Computed values

crystal	symmetry	system	method	remark	result
TiSi$_{3}$C$_{4}$	P3m1, no. 156	pressure: 5 GPa	PBEsol	-	volume 10.8 Å³ per atom
VNbCN	I4$_{1}$md, no. 109	-	SevenNet-l3i5 (machine-learned potential)	-	lowest optical phonon at the zone centre (negative if imaginary) 77.44 cm⁻¹
CsKPdC2	P3m1	-	sX-LDA	-	calculated band gap 2.64 eV
YAlN$_{2}$	P3m1, no. 156	uniaxial strain ε = -1.5% along [1$\bar{1}$00]	LDA	-	energy relative to the unstrained cell 1.251 meV/atom; uniaxial stress, positive in tension -1.947 GPa
Sr4Sb2O	I4mm	+2% uniaxial strain along [001]	HSE06	-	calculated smallest direct gap 1.668 eV
YGaTe3	Cmc21	-	BEEF-vdW	-	mean electron mass 0.31 electron masses
Nb$_{2}$WO$_{8}$	Cm, no. 8	-	r²SCAN	-	lowest optical phonon at the zone centre (negative if imaginary) -156.7 cm⁻¹; mean electronic relative permittivity 5.041; long-wavelength refractive index (mean over directions) 2.245
ScGa$_{6}$AlN$_{8}$	P$\bar{4}$2m, no. 111	-	HSE06	-	calculated band gap 3.70 eV
H$_{5}$NI$_{2}$	Imm2, no. 44	-	PBEsol+D3(BJ)	-	hole mass (harmonic mean over directions) 0.992 m_e; shear modulus (Hill average) 5.76 GPa; Young's modulus (Hill average) 15.44 GPa; Poisson's ratio (Hill average) 0.340
CuPt4	I4/m	-	MACE-MPA-0 (machine-learned potential)	-	lowest optical phonon at the zone centre (negative if imaginary) 82.44 cm⁻¹
Na$_{2}$LiNbS$_{4}$	P$\bar{4}$2m, no. 111	-	r²SCAN	without LO-TO splitting	top optical phonon 468 cm⁻¹
Al$_{3}$InP$_{4}$	Cm, no. 8	-	PBEsol	-	bulk modulus 81 GPa
VCu$_{3}$	Fm$\bar{3}$m, no. 225	-	HSE06	-	lowest optical phonon at the zone centre (negative if imaginary) 177.1 cm⁻¹
SrAu4P2	R-3m	-	MS0	-	volume 19.5 Å³ per atom
PtNi3O6	R3	-	HSE06	-	calculated band gap 1.82 eV
half-Heusler titanium cobalt antimonide	F$\bar{4}$3m, no. 216	-	GW (G0W0 from PBE)	-	calculated band gap 1.44 eV